[GGA-PBEsol] Zn2HgSe3 (space group Immm): E_f = -0.3 eV per atom
[GGA-PBEsol] SbNbSe4 (space group Cmmm): E_f = -0.3 eV per atom
[PBEsol+D3(BJ)] Ga2In4Sb3As3 (space group Cm) (remark: doubtful: it includes the strain energy of another functional's geometry): E_f = -0.1 eV per atom
[GGA-PBEsol] ordered Zn0.5Hg0.5Te (space group P-4m2): E_f = -0.2 eV per atom